DFT results

AlRuSr2S6 (Fm-3m) | MS2 | density of electronic states g(E) within roughly 0.2 eV on either side of the Fermi level: 0.963 states/eV per atom
Ti3S4Te2 (C2/m) | EV93 | density of electronic states g(E) within roughly 0.2 eV on either side of the Fermi level: 0.276 states/eV per atom
Li8Pt (I4/mmm) | DFT (PBEsol) | density of electronic states g(E) within roughly 0.2 eV on either side of the Fermi level: 0.399 states/eV per atom
Pt2VGe (I4/mmm) | LDA (VWN) (remark: not the ground state) | density of electronic states g(E) within roughly 0.2 eV on either side of the Fermi level: 0.817 states/eV per atom | mean Fermi speed: 3.730 10⁵ m/s | degree of spin polarisation around EF: 21.04 % | largest local spin magnetic moment μ_spin: 0.931 μ_B
RuZrTi2N4 (P-6m2), at a pressure of 3 GPa | WC | density of electronic states g(E) within roughly 0.2 eV on either side of the Fermi level: 0.668 states/eV per atom
OsSe4 (C2/m) | TASK | density of electronic states g(E) within roughly 0.2 eV on either side of the Fermi level: 0.224 states/eV per atom
Co2Cu2Al3 (C2/m) | MS1 | density of electronic states g(E) within roughly 0.2 eV on either side of the Fermi level: 0.473 states/eV per atom
Nb4Ti (C2/m), +1.6% [100] uniaxial strain, lateral dimensions fixed | hybrid DFT (HSE06) | density of electronic states g(E) within roughly 0.2 eV on either side of the Fermi level: 1.005 states/eV per atom | ΔE vs. the undeformed cell: 3.162 meV per atom | uniaxial stress σ (positive in tension): 3.695 GPa
HgAsP (C2), uniaxial strain ∥ [010]: -3.6% | DFT (r2SCAN) | density of electronic states g(E) within roughly 0.2 eV on either side of the Fermi level: 0.192 states/eV per atom
ZnPd4Co (P4/mmm) | DFT (PBEsol) | density of electronic states g(E) within roughly 0.2 eV on either side of the Fermi level: 0.773 states/eV per atom | degree of spin polarisation around EF: -53.76 % | largest local spin magnetic moment μ_spin: 2.033 μ_B | magnetocrystalline anisotropy constant K (K > 0 for an easy axis): -0.711 MJ/m³ | orbital magnetic moment of the most magnetic element: 0.104 μ_B | shear modulus (VRH average): 68.27 GPa
PtVGe (P2_1/m) | DFT (r2SCAN) | density of electronic states g(E) within roughly 0.2 eV on either side of the Fermi level: 0.494 states/eV per atom | shear modulus (VRH average): 76.96 GPa | polycrystalline Young's modulus (Hill): 204.6 GPa | Hill-averaged Poisson ratio: 0.329 | polycrystalline longitudinal sound velocity: 4.983 km/s | vt (polycrystal): 2.514 km/s
VLiCs2I6 (P-3m1), uniaxial strain ∥ [0001]: +1% | DFT (r2SCAN) | density of electronic states g(E) within roughly 0.2 eV on either side of the Fermi level: 0.544 states/eV per atom | degree of spin polarisation around EF: 99.95 % | largest local spin magnetic moment μ_spin: 2.053 μ_B | ΔE vs. the undeformed cell: 0.284 meV per atom | uniaxial stress σ (positive in tension): 0.220 GPa
Ni2Co3 (P-3m1) | DFT-LDA (remark: doubtful) | density of electronic states g(E) within roughly 0.2 eV on either side of the Fermi level: 1.634 states/eV per atom | degree of spin polarisation around EF: -39.41 % | largest local spin magnetic moment μ_spin: 1.589 μ_B
ZrZnPbAl (Pmmm) | LDA (VWN) | density of electronic states g(E) within roughly 0.2 eV on either side of the Fermi level: 0.476 states/eV per atom
HfCo2Si2 (I4/mmm), uniaxial strain ∥ [110]: +2% | vdW-DF | density of electronic states g(E) within roughly 0.2 eV on either side of the Fermi level: 0.566 states/eV per atom
ordered Hf0.5Ti2.5Sn2 (P4/m) | HSEsol | density of electronic states g(E) within roughly 0.2 eV on either side of the Fermi level: 0.579 states/eV per atom
V3CrP4 (Pm), -2% isotropic strain within the (001) plane | hybrid DFT (HSE06) (remark: doubtful: the average over energy may be far from the value at the Fermi level itself, and can even change the other way) | density of electronic states g(E) within roughly 0.2 eV on either side of the Fermi level: 0.349 states/eV per atom
AlLi2 (Cmcm), keeping the Ti2Al lattice | MS-PBEl (remark: doubtful: a control may not isolate what it is meant to, or may not be quite as described) | density of electronic states g(E) within roughly 0.2 eV on either side of the Fermi level: 0.323 states/eV per atom
InTa7 (Cmmm), at a pressure of 9 GPa | MGGAC | density of electronic states g(E) within roughly 0.2 eV on either side of the Fermi level: 0.721 states/eV per atom
In3Nb4 (I4/mmm) | DFT (r2SCAN) | density of electronic states g(E) within roughly 0.2 eV on either side of the Fermi level: 0.564 states/eV per atom
NbRu2Co (Pmm2) | hybrid DFT (HSE06) | density of electronic states g(E) within roughly 0.2 eV on either side of the Fermi level: 0.687 states/eV per atom
AuPd3Fe (Cmcm) | DFT (PBEsol) | density of electronic states g(E) within roughly 0.2 eV on either side of the Fermi level: 0.687 states/eV per atom | degree of spin polarisation around EF: -52.14 % | shear modulus (VRH average): 64.25 GPa | polycrystalline Young's modulus (Hill): 173.5 GPa | largest local spin magnetic moment μ_spin: 3.302 μ_B | Hill-averaged Poisson ratio: 0.350
FeScC2 (Amm2) | hybrid DFT (HSE06) | density of electronic states g(E) within roughly 0.2 eV on either side of the Fermi level: 0.263 states/eV per atom | degree of spin polarisation around EF: -46.19 % | largest local spin magnetic moment μ_spin: 2.033 μ_B
PtZr3Hf3Sb2 (P-62m), -0.5% isotropic strain within the (11-20) plane | DFT (PBEsol) | density of electronic states g(E) within roughly 0.2 eV on either side of the Fermi level: 0.586 states/eV per atom | ΔE vs. the undeformed cell: 0.743 meV per atom | mean in-plane normal stress in the tension-positive convention: -1.156 GPa